{"formula": "NaGeP", "sg": "P63mc", "case": "(11-20) surface, 10.9 Å film", "xc": "BEEF-vdW", "computed electronic band gap [eV]": 0.50}
{"formula": "InAl3P3Sb", "sg": "R3m", "case": "(11-20) face, 4.1 Å thin film", "xc": "PBEsol", "computed electronic band gap [eV]": 1.87}
{"formula": "MgPb4S2Se3", "sg": "R3m", "xc": "HISS+SOC", "computed electronic band gap [eV]": 0.41}
{"formula": "Sr6PtBi2 intermetallic", "sg": "P-62m", "case": "(10-10) face, 15.2 Å thin film", "xc": "r2SCAN+SOC", "computed electronic band gap [eV]": 0.00}
{"formula": "Ni4Al intermetallic", "case": "film, in (001) orientation,, t ≈ 7 Å, outermost Al atoms replaced with In", "xc": "HSE06", "computed electronic band gap [eV]": 0.00}
{"formula": "WInO4 (tungsten indium oxide)", "sg": "P2_1/c", "xc": "HSE06", "computed electronic band gap [eV]": 0.00}
{"formula": "Ti4TaN4", "sg": "I4/m", "xc": "HISS", "computed electronic band gap [eV]": 0.00}
{"formula": "Zn2Al7", "sg": "P-31m", "case": "(10-10) surface, 8.5 Å film", "xc": "r2SCAN+D3(BJ)", "computed electronic band gap [eV]": 0.00}
{"formula": "Se (elemental selenium)", "sg": "Pm-3m", "case": "(111) face, 12.9 Å thin film", "xc": "HSE06", "computed electronic band gap [eV]": 0.00, "expt.": "bulk Se (hexagonal tellurium structure): band gap = 1.8 eV (298 K)"}
{"formula": "Ag3Hg2In3Te2Se6", "sg": "P1", "xc": "PBEsol", "computed electronic band gap [eV]": 0.00}
{"formula": "PbSn2Te3", "sg": "Immm", "case": "(100) surface, 9.0 Å film", "xc": "HSEsol+SOC", "computed electronic band gap [eV]": 0.74}
{"formula": "LaGd3Cd12", "sg": "P-6m2", "xc": "HSE06", "computed electronic band gap [eV]": 0.00}
{"formula": "SrCu4Sn2 intermetallic", "sg": "I4/mcm", "case": "(101) face, 8.4 Å thin film", "xc": "HSE06", "computed electronic band gap [eV]": 0.00}
{"formula": "Nb2GaN", "sg": "P63/mmc", "case": "(11-20) surface, 7.8 Å film", "xc": "HSE06", "computed electronic band gap [eV]": 0.00}
{"formula": "AlSn4 intermetallic", "case": "film, in (001) orientation,, approximately 13 Å thick", "xc": "PBEsol", "computed electronic band gap [eV]": 0.00}
{"formula": "Ba2HfS2Se2", "sg": "I4/mmm", "xc": "N12-SX", "computed electronic band gap [eV]": 1.48}